Formula, System, Method, Remark, Result
the reaction Ru(CH2CHCHCH2)(CO)* → Ru(CO)* + CH2CHCHCH2* on Ru(0001), -, rev-vdW-DF2, this method puts whole depositions too far uphill, reaction energy for separately adsorbed reactants and products 0.16 eV
"hydroxylated monoclinic HfO2(-111), with 2.3 terminal OH and 2.3 bridging OH per nm²", "reaction O-Hf(NEtMe)3* → O-HfH(NEtMe)2* + MeN=CHMe (β-hydride elimination; following O-H* + Hf(NEtMe)4 → O-Hf(NEtMe)3* + HNEtMe; the grafted Hf is bonded to two O of the surface), 1.31 nm² cell", RPBE//r²SCAN+rVV10, not checked against measurements, "ΔE‡ 2.10 eV; backward barrier from the adsorbed products 0.35 eV; ΔE‡_overall, largest rise from any state to a subsequent one, desorption step included 2.10 eV"
amorphous oxide with a metal composition of In:Ga:Zn = 4:2:3, "In atom (bonded to 6 O; 2.71 Å from the defect) at interstitial H (charge -1; as a hydroxyl; nearest metals In at 2.6 Å, In at 2.7 Å, In at 2.8 Å, In at 2.8 Å and Zn at 3.1 Å)", LAK on r²SCAN geometries, "such values missed their lab check, which had only other elements; a learned potential made the glass; it may ionize in a larger cell; metals trap two of the electrons, and in HSE06 such forms are almost never as stable as charge +1; includes a lasting rearrangement of the glass", C_Q (e²qQ/h) of ¹¹⁵In 69 MHz
amorphous Si3N4 with 4.3 NH2 and 4.3 NH per nm², "CF3COOH adsorbed, 1.16 nm² cell", ωB97M-V//r²SCAN+rVV10, not checked against measurements; one patch of a glass that a learned potential made; the slab has a lower form, "molecular E_ads, negative for exothermic adsorption -0.92 eV"
amorphous InGaZnO4 (a-InGaZnO4), "O atom (bonded to 1 In, 1 Ga and 1 Zn; 3.21 Å from the defect) at interstitial H (charge -1; as a hydroxyl; nearest metals Zn at 2.4 Å, Ga at 2.4 Å, Zn at 2.5 Å, In at 2.7 Å and In at 2.8 Å)", LAK on r²SCAN geometries, "such values missed their lab check; a learned potential made the glass; metals trap two of the electrons, and in HSE06 such forms are almost never as stable as charge +1", ¹⁷O QCC (C_Q) 3.13 MHz
elementary step CH3NH* → CH2NH* + H* on Si-terminated MoSi2(10-11) (hexagonal phase), -, rev-vdW-DF2, -, "TS C···H distance (bond cleavage) 1.70 Å; ν_imag of the transition state (magnitude, slab frozen) 457 cm^-1; total net Bader charge of the adsorbed species in the TS geometry -0.93 e; ZPE correction to the forward barrier -0.18 eV"
an SnS-type monolayer of SnSe, "at +4% strain along the armchair axis with the other axis held, in a form with the polar displacement turned along the zigzag axis, on the polar form's lattice", DFT (LDA), not checked against measurements, total-energy difference E − E(polar) 14.62 meV per 4-atom cell
gaseous W(PF3)2⁻, "doublet, anion of: bis(trifluorophosphine)tungsten", ωB97X-D3(BJ), -, distance from central W to ligand P 2.163 Å; P–W–P angle 83 °
"Ir(111), with a quarter layer of O in fcc hollows (2×2)", "F atom (bonded to B; one of 2 alike) of intact adsorbed BF3, coverage 0.98 per nm²", PBEsol ΔSCF on r²SCAN+rVV10 geometries, not checked against measurements; a bond of the surface opens, ΔBE(F 1s) vs. F bonded to B in BF3(g) (adsorbate-free surface work function Φ added) -4.37 eV
reaction Si3H8* + Cl* → SiH3SiH2SiH2* + HCl* on Ni/Si-terminated NiSi(010) (axes b < a < c), -, harmonic transition-state theory on rev-vdW-DF2, this method missed its lab check on barriers; an adsorbate has partly split, "200 °C forward rate constant per site at unit coverages, log10(k/s⁻¹) 0.2; 300 °C forward rate constant per site at unit coverages, log10(k/s⁻¹) 2.3; 400 °C forward rate constant per site at unit coverages, log10(k/s⁻¹) 3.8"
H-substituted O site in an a-Al2O3 layer stack contacted by TiN(001) electrodes, "distance to the outermost electrode plane 1.9 Å, interface 1, neighbours: 3 Al, 1 Ti, sheet density 8.6×10¹³ cm⁻²", DFT-HSE06, one site in one model; includes another atom's leaving its site; includes a wider rearrangement of the stack; another form of the defect shifts it differently; only its sign was checked against measurements, electron barrier shift (positive for an increase in effective work function) 0.17 eV
2H-WSe2, K_i, r²SCAN+rVV10, -, Bader charge on K for defect charge state q = +1 0.73 e